Compound, Symmetry, Case, Theory, Remark, Result
MoNiP8, P-31c, holes, r²SCAN + SOC, "The undoped crystal's own electrons and holes change the coefficient by 10 μV/K or more up to 10²¹ per cm³ at 300 K, up to 10²¹ at 600 K and up to 10²¹ at 900 K, and the second set's often at heavier doping and lower temperature too. Those values hang on the overlap, and on giving electrons and holes the same relaxation time. r2SCAN can close a real gap. HSE06 gives these bands no gap", thermoelectric power (TEP) at 300 K with doping of 1e+18 per cubic centimetre 10 μV/K; thermoelectric power (TEP) at 300 K with doping of 1e+19 per cubic centimetre 11 μV/K; thermoelectric power (TEP) at 300 K with doping of 1e+20 per cubic centimetre 17 μV/K; thermoelectric power (TEP) at 300 K with doping of 1e+21 per cubic centimetre 36 μV/K
TlZnSO₄Cl, "P2₁/c, #14", -, r2SCAN, -, centroid of the Tl-projected phonon DOS 39 1/cm; centroid of the Zn-projected phonon DOS 173 1/cm; centroid of the S-projected phonon DOS 674 1/cm; centroid of the Cl-projected phonon DOS 153 1/cm; centroid of the O-projected phonon DOS 499 1/cm
Mo₉Se₁₁, "P6₃/m, #176", temp. 300 K, r2SCAN, -, median vg of heat-carrying phonons along the direction of lowest κ 1.2 km/s; median relaxation time τ of the heat carriers in the most thermally resistive direction 33 ps
LiCdBO3, P-1, holes, r²SCAN + SOC, -, thermoelectric power (TEP) at 900 K with doping of 1e+18 per cubic centimetre 847 μV/K; thermoelectric power (TEP) at 900 K with doping of 1e+19 per cubic centimetre 648 μV/K; thermoelectric power (TEP) at 900 K with doping of 1e+20 per cubic centimetre 450 μV/K; thermoelectric power (TEP) at 900 K with doping of 1e+21 per cubic centimetre 250 μV/K